Simulation summary

Task: estimate the PBE+D3(BJ) result for Bi₂Sb₂P₃I₃ (Cm) (biaxial ε∥ = -0.5%, (001) plane).
Answer: longest Bi–neighbour distance in the first coordination sphere 2.676 Å and lattice strain Δd/d0 of the (001) planes 0.576 %